Calculated properties

Crystal; Space group; Theory; Directionally averaged hole effective mass (harmonic mean) [m_e]; Highest zone-center phonon frequency of the computed cell [cm^-1]
Ba2CaZnO4 (barium calcium zinc oxide); Cmmm; r²SCAN; 1.183; 471.5